Ru(EtCp)2 adsorbed on θ-TaN(0001), with a full layer of NH in the places of the next N, coverage 1.12 per nm², intact | r2SCAN+rVV10 (remark: an idealized termination) | nearest nonbonded approach of adsorbate H to surface Ta 3.21 angstrom | largest-magnitude change in Ru-C bond length on adsorption (signed) 0.012 angstrom | largest adsorption-induced change in C-C bond length 0.010 angstrom